DFT results

| Compound | Space group | System | Method | Remark | Result | observed |
|---|---|---|---|---|---|---|
| HfZr2TiO8 | #82 | Bi substitutional on Hf (Bi_Hf), 1 of 4 replaced | r2SCANh | - | computed widest gap near the Fermi level 2.513 eV; computed gap between filled and empty levels 1.088 eV; net spin moment of the cell 1 μB; largest spin moment on one atom 0.148 μB | - |
| TaMoSe4 | #8 | - | DFT-LDA | - | density of states within about 0.2 eV of the Fermi level 0.538 states/eV per atom | - |
| Y2AlSnGe2 | - | thin (100)-oriented layer, thickness: approx. 10 Å, indexing: ordered cell, substitution: Sc for outermost Y | DFT (PBEsol) | doubtful | density of states within about 0.2 eV of the Fermi level 0.529 states/eV per atom | - |
| In4GaSb5 | Cm | Zn substituting for In (site 3 of 4), 1 in 12 | DFT (PBEsol) | - | substitution energy 0.37 eV | - |
| Ga2AlP3 | #156 | neutral Ga self-interstitial (Ga_i), 36-atom simulation cell | rSCAN | doubtful | net spin moment of the cell 0.001 μB; largest spin moment on one atom 0.000 μB | - |
| SrSnP | #129 | - | DFT (PBEsol) | - | lattice constant a 4.323 Å; lattice constant c 8.895 Å; density 4.740 g/cm³; mean distance to the nearest neighbour 2.646 Å; shortest distance between two atoms 2.459 Å | a = 4.345, c = 8.942 Å (NbCrN type) |
| Rb2N2O3S3 | Pm | - | DFT (PBEsol) | - | volume 21.8 Å³ per atom | - |
| AgInCl4 | #2 | - | DFT (PBE) | doubtful | hole mass (harmonic mean over directions) 3.022 m_e | - |
| InAl4P5 (11-20) surface | #160 | 5.9 Å thin film | PBE+D3(BJ) | - | ionization potential 5.67 eV | - |
| Nb2Cr2CN | #11 | - | MACE-MPA-0 (machine-learned potential) | without LO-TO splitting | highest zone-center phonon frequency 613 cm⁻¹ | - |
| CoNiSi4 | P4/mmm | (101) surface, 9.2 Å film | DFT (PBEsol) | - | surface energy 1.52 J/m² | - |
| Fe3CoPdNi | Amm2 | - | DFT (PBEsol) | - | lattice constant a 3.565 Å; lattice constant b 3.639 Å; lattice constant c 10.75 Å; density 9.326 g/cm³; mean distance to the nearest neighbour 2.484 Å; shortest distance between two atoms 2.443 Å | - |